Computed values

| compound | space group | system | method | result | observed |
|---|---|---|---|---|---|
| pyrochlore O7Sc2Si2 | - | under biaxial strain of -3% in the (111) plane, other dimensions fixed | r2SCAN+D3(BJ)-ATM | minimum optical phonon frequency ω_min at the Γ point (imaginary modes negative) 81.83 1/cm; relative permittivity εr (electronic contribution, averaged over directions) 4.067; directionally averaged long-wavelength refractive index 2.017; optical anisotropy Δn (ne − no) 0.004 | unstrained O7Sc2Si2 (C2/m): refractive index = 1.785 (at 589 nm, middle principal value) |
| cubic RhV2 | Fd-3m | - | PBEsol | minimum optical phonon frequency ω_min at the Γ point (imaginary modes negative) 134.4 1/cm | - |
| Bi2STeBr2 | P3m1 | on the lattice of Bi2STeCl2 | optPBE-vdW | minimum optical phonon frequency ω_min at the Γ point (imaginary modes negative) 23.44 1/cm | - |
| hexagonal NSZr2 | P63/mmc | - | MACE-MPA-0 (machine-learned potential) | minimum optical phonon frequency ω_min at the Γ point (imaginary modes negative) 87.15 1/cm | - |
| monoclinic Ni3Sn4 | C2/m | applied [010]–[100] shear of +2.4% | PET-OMat-S (machine-learned potential) | minimum optical phonon frequency ω_min at the Γ point (imaginary modes negative) 93.83 1/cm | - |
| elpasolite-type AgCs2F6K | - | - | MACE-MPA-0 (machine-learned potential) | minimum optical phonon frequency ω_min at the Γ point (imaginary modes negative) 46.07 1/cm | - |
| hexagonal La2LiSi2Zn | P-6m2 | - | PBEsol | minimum optical phonon frequency ω_min at the Γ point (imaginary modes negative) 86.58 1/cm; phonon-induced electrical resistivity parallel to the basal plane at 300 K 76.37 μΩ cm; ρph(300 K) along c 94.81 μΩ cm; total EPC strength λ 0.501; mean free path le of conduction electrons at 300 K 3.135 nm | - |
| orthorhombic Al2GaSb3 | Immm | - | r²SCAN | minimum optical phonon frequency ω_min at the Γ point (imaginary modes negative) 41.19 1/cm | - |
| CuGeF6 | P-1 | -1.5% biaxial strain in the (001) plane, other dimensions held | HSE06 | minimum optical phonon frequency ω_min at the Γ point (imaginary modes negative) 101.4 1/cm | - |
| rhombohedral Cr3FeMo2 | R-3m | - | r²SCAN | minimum optical phonon frequency ω_min at the Γ point (imaginary modes negative) 122.2 1/cm | - |
| L10 IrNb | - | (110) in-plane biaxial strain of +0.8% | r²SCAN | minimum optical phonon frequency ω_min at the Γ point (imaginary modes negative) 142.1 1/cm | - |
| RbLiTeI6 | P312 | - | PET-MAD-S 1.6 (machine-learned potential) | minimum optical phonon frequency ω_min at the Γ point (imaginary modes negative) 27.65 1/cm | - |
| tetragonal Au2BaO4 | I41/a | - | r2SCAN+D3(BJ)-ATM | minimum optical phonon frequency ω_min at the Γ point (imaginary modes negative) 89.03 1/cm; relative permittivity εr (electronic contribution, averaged over directions) 5.843; directionally averaged long-wavelength refractive index 2.417 | - |
| monoclinic Al2BN3 | Cc | (100) in-plane biaxial strain of +2% | PBEsol | minimum optical phonon frequency ω_min at the Γ point (imaginary modes negative) 244.9 1/cm; relative permittivity εr (electronic contribution, averaged over directions) 4.926; directionally averaged long-wavelength refractive index 2.219 | - |
| orthorhombic AlGa3P2Sb2 | Amm2 | - | PBEsol | minimum optical phonon frequency ω_min at the Γ point (imaginary modes negative) 43.16 1/cm; lattice thermal conductivity (κxx + κyy + κzz)/3 at 300 K 20.06 W/m·K; Tr(κL)/3 at 300 K with zero isotopic mass variance 20.56 W/m·K | - |
| tetragonal AuLaSb2 | P4/nmm | keeping the LaCoSb2 lattice | r²SCAN | minimum optical phonon frequency ω_min at the Γ point (imaginary modes negative) 39.92 1/cm | - |